- Pb2CGe (R3m), +1.8% shear strain between [0001] and [1-100]: DFT (PBEsol) electronic DOS g(EF) 0.252 states/eV per atom, ΔE vs. the undeformed cell 0.562 meV atom⁻¹, shear stress 0.388 GPa
- TaMoGe2Si2 (Cm, monoclinic): rSCAN electronic DOS g(EF) 0.257 states/eV per atom
- NiZnSn2 (P-3m1, trigonal): DFT-LDA electronic DOS g(EF) 0.367 states/eV per atom, ⟨vF⟩ 9.223 10⁵ m/s, isotropic shear modulus μ (Hill approximation) 46.76 GPa, Young's modulus (Voigt–Reuss–Hill average) 122.2 GPa, stiffness matrix element C11 159.2 GPa, stiffness matrix element C12 87.28 GPa
- LuAuSn (P63mc, hexagonal), at 1.5 GPa: TPSS electronic DOS g(EF) 0.152 states/eV per atom
- ReMoSe2S2 (P3m1, trigonal): r2SCAN+rVV10 electronic DOS g(EF) 0.510 states/eV per atom
- LiVSe2 (R-3m, rhombohedral), at 6 GPa: DFT (PBE) electronic DOS g(EF) 1.252 states/eV per atom, ⟨vF⟩ 0.935 10⁵ m/s, electron spin polarization in an energy window around EF 99.06 %, largest single-site spin moment (m_max) 1.755 μB
- titanium disilicide (TiSi2) (Immm, orthorhombic): r2SCAN+D3(BJ) electronic DOS g(EF) 0.401 states/eV per atom, ⟨vF⟩ 6.857 10⁵ m/s
- TaPtS4 (P2/m), on the lattice of VPtS4: PBE+D3(BJ) electronic DOS g(EF) 0.682 states/eV per atom
- RuCo2 (Fm-3m, cubic): DFT (PBE) electronic DOS g(EF) 1.157 states/eV per atom, electron spin polarization in an energy window around EF 56.16 %, largest single-site spin moment (m_max) 0.941 μB
- PtMoSe3Te (P3m1): PBE+D3(BJ) electronic DOS g(EF) 0.443 states/eV per atom
- PbSiGe2 (P3m1, trigonal), -0.75% biaxial strain in the (0001) plane: DFT (PBE) electronic DOS g(EF) 0.235 states/eV per atom, ΔE vs. the undeformed cell 1.136 meV atom⁻¹, average in-plane stress (tensile positive) -0.777 GPa
- GeSe2 (P-3m1): DFT (PBEsol) electronic DOS g(EF) 0.325 states/eV per atom, ⟨vF⟩ 3.139 10⁵ m/s